Calculated properties

With RPBE//rev-vdW-DF2, we obtain for the reaction chd* → cyclo[CH2CHCHCHCHCH]* + H* on Mo(110) precovered with 5.3 Br per nm² (1.12 nm² cell, chd: 1,3-cyclohexadiene) (remark: the layer rearranges into a higher form than its reference, and a lower one may exist; any barrier to entering the layer is left out) an E_a,app (from the gas-phase reactant) of 0.98 eV.

With optB88-vdW//rev-vdW-DF2, we obtain for RhCl(PF3)2* dissociation into RhCl(PF3)* and PF3* on Rh(111) with 6.4 preadsorbed CH3 per nm² (1.57 nm² cell) (remark: the same calculation in rev-vdW-DF2 missed its lab check on clean surfaces' barriers; the barrier may be too high, as the path starts above the reactants' lowest state; any barrier to entering the layer is left out) an E_a,app (from the gas-phase reactant) of -2.23 eV.

Calculations on the reaction Ir(EtCp)(cod)* → Ir(cyclo[CCH2CH2CHCHCH2CH2CH])(EtCp)* + H* on Ir(111) precovered with 5.6 CO per nm² (1.61 nm² cell, cod: 1,5-cyclooctadiene) with optB88-vdW//rev-vdW-DF2 (remark: the same calculation in rev-vdW-DF2 missed its lab check on clean surfaces' barriers; the barrier may be too high, as the path starts above the reactants' lowest state; any barrier to entering the layer is left out) yield an E_a,app (from the gas-phase reactant) of -0.47 eV.

With rev-vdW-DF2, we obtain for the reaction O2* → 2 O* on Ru(0001) precovered with 5.9 Cl per nm² (1.02 nm² cell) (remark: this method missed its lab check on clean surfaces' barriers; any barrier to entering the layer is left out) an E_a,app (from the gas-phase reactant) of -1.77 eV.